[r²SCAN+rVV10] [Al(NMe2)3]2 adsorbed on bare Cu(111), coverage 0.67 per nm², intact: min. d(N–Cu), adsorbate N to surface Cu = 2.24 Å, largest adsorption-induced change in Al-N bond length = 0.089 Å, largest adsorption-induced change in C-N bond length = 0.031 Å